Ga diffusion along the Σ7 (21-30)[0001] symmetric tilt grain boundary in hcp Ru
functional: r²SCAN
remark: this method missed its lab check
energy of the substitutional Ga above the most stable state of Ga there: 0.00 eV
energy of the pair of substitutional Ga and a vacancy on Ru sites above the most stable state of Ga there: 0.78 eV
energy of the Ga interstitial or interstitialcy above the most stable state of Ga there: 1.35 eV